Calculated properties

crystal	case	functional	remark	highest stable charge state [e]	minimum stable charge state [e]
wurtzite GaN	Al interstitial	r2SCAN with HSE06 band edges	a lower state may be missing; a further charge may be stable	3	1
cubic Y2O3	In incorporated on the Y sublattice, at the 8a Wyckoff position with 6 O nearest neighbours, average distance 2.28 Å	r2SCAN with HSE06 band edges	-	0.00	-2